First-principles data

- Sc₃Ru₃RhSn (#166): r2SCAN, with independent particles film extinction coefficient at 365 nm 2.42, film n at 365 nm 3.73
- Ta₂Ni₃Si (#194), (202̄3) surface plane: DFT-r2SCAN surface formation energy 2.8 J/m2
- MgHf₃C₂N₂ (#166): DFT-HSE06 calculated band gap 0.0 eV
- Co₃RhSn₃Ge₃Te₆ (#146): DFT-HSE06 calculated band gap 0.9 eV
- Al₂SeO₆ (#136): DFT-r2SCAN magnetic moment per atom 0.0 μB/atom
- wurtzite ZnS (#186), gap: G0W0, wavelength: 193, thickness: 500: G₀W₀@r2SCAN calculated target G0W0 bandgap for the scissors-shifted spectrum 3.68 eV; vs experimental value: band gap = 3.91 eV (2H, 2 K, gap at Gamma)
- Ti2AlC (R-3m): DFT-r2SCAN formation energy per atom -0.7 eV atom⁻¹
- ordered Mg₀.₁₂₅Cd₀.₈₇₅Te (#216): r2SCAN+rVV10 compression modulus 42 GPa